DFT results

Formula, Method, Remark, "Jump rate per path parallel to the step at its foot, 25 °C [s⁻¹]", "Jump rate per path parallel to the step at its foot, 100 °C [s⁻¹]", "Jump rate per path parallel to the step at its foot, 250 °C [s⁻¹]", "Jump rate per path parallel to the step at its foot, 400 °C [s⁻¹]"
one adsorbed Ir atom at an A-type step (square microfacet) of Ir(111) with an alternating Ir–In step edge, transition-state theory on RPBE with r2SCAN+rVV10's prefactor, "the same calculation in r2SCAN+rVV10 missed its lab check on barriers; the adatom is metastable, as it's lower once it enters or rearranges the surface; the added element's arrangement is assumed", 2.3e-07, 0.0017, 43, 12000
isolated Au adatom at the A-type step (square microfacet) of Cu(111), transition-state theory on r2SCAN+rVV10, this method missed its lab check on barriers, 1.4e+07, 1.5e+08, 2.4e+09, 1.1e+10
"isolated Ru adatom at the A step of stepped Ru(0001), the step having a square microfacet and Sn in every third edge site", transition-state theory on RPBE with PBEsol's prefactor, "the same calculation in r2SCAN+rVV10 missed its lab check on barriers; the adatom is metastable, as it's lower once it enters or rearranges the surface; functionals disagree on its spin; the added element's arrangement is assumed", 1.1e-10, 4.1e-06, 0.69, 540
isolated Ir(ads) at step B (triangular microfacet) of Rh(111), transition-state theory on RPBE with PBEsol's prefactor, "the same calculation in r2SCAN+rVV10 missed its lab check on barriers; the adatom is metastable, as it's lower once it enters or rearranges the surface", 0.52, 170, 120000, 4.5e+06
isolated Pt adatom at a close-packed step edge of Mo(110), transition-state theory on r2SCAN+rVV10, this method missed its lab check on barriers; the slab's magnetism may be an artefact, 11000, 500000, 3.7e+07, 4e+08